Computed values

According to DFT (PBEsol), Ca2AgAu3Ge2S4Se4 in P2 (remark: doubtful: it relaxed to a cell whose proportions differ from the given one's by over 8%) has a formation energy per atom of -0.61 eV atom⁻¹.
According to r2SCAN+D3(BJ), Nb9Bi2S16 in Cm (close pair) has a shortest Bi···Bi pair distance d_min of 3.132 angstrom.
At the MS0 level, Ni incorporated on the Pt sublattice (NiPt) (14-fold site) in Mg4Pt3 in R-3m (1 in 12) (remark: doubtful: it includes the strain energy of another functional's geometry) shows a substitutional energy of 1.41 eV.
At the DFT-LDA level, the (1 0 0) surface of PbCd4Te5 in Imm2 (9.2 Å film) shows an E_vac − E_VBM of 5.20 eV.
At the DFT (PBEsol) level, the (11-20) surface of Ir3Co in R-3m (8.0 Å film) shows a density of electronic states g(E) within roughly 0.2 eV on either side of the Fermi level of 1.352 states/eV per atom, a spin polarization around the Fermi energy of -10.75 % and a largest local spin magnetic moment μ_spin of 1.833 Bohr magnetons.
At the rVV10 level, a neutral Te antisite on the Se site (TeSe) in ordered W0.75Mo0.25Se0.5Te1.5 in P-6m2 (36-atom cell, from the pure elements) shows a formation energy E_f of 0.57 eV.
At the DFT (PBEsol) level, Ag4Al5 in P-1 shows a wavenumber of the lowest-lying optical phonon at the Brillouin zone centre (negative if imaginary) of 72.87 cm-1.
At the HISS level, the (10-11) surface of FeNi6 in R-3 (4.1 Å film) shows a calculated energy gap of 0.00 eV.